Computed values

Within PBEsol ΔSCF on r2SCAN geometries, the Sb<sub>Si</sub>–C<sub>i</sub> center in Si (charge -1, atom: Sb with 5 Si at 2.56 to 2.88 Å, part of the defect) (remark: such values missed their lab check, which had only other elements; one k-point can split like atoms by about 0.3 eV) is found to have a Sb 3d binding energy minus that of antimony substituting for silicon in charge state +1 of -0.85 eV.
Within r2SCAN ΔSCF, Sb on La's site in hexagonal La2O3 in P-3m1 (charge 0, atom: Sb with 4 O at 2.05 to 2.14 Å, part of the defect) (remark: such values missed their lab check, which had only other elements) is found to have a Sb 3d binding energy minus that of antimony substituting for lanthanum in charge state +2 of -0.69 eV, an initial-state component of the Sb 3d XPS chemical shift, referenced to antimony substituting for lanthanum in the +2 charge state of -0.70 eV and a core-hole screening contribution to the Sb 3d binding-energy shift with respect to substitutional Sb_La with charge +2 of 0.01 eV.